formula & symmetry & theory & calculated minimum direct energy gap [eV] & calculated E_gap with SO coupling [eV] & calculated min. direct gap (incl. SOC) [eV] \\
\hline
ordered Sr₁.₅Ca₀.₅Sb & Immm, no. 71 & hybrid DFT (HSE06) & 0.30 & 0.29 & 0.30 \\
LaBTeO₅ & Pbca, no. 61 & hybrid DFT (HSE06) & 5.37 & 5.33 & 5.33 \\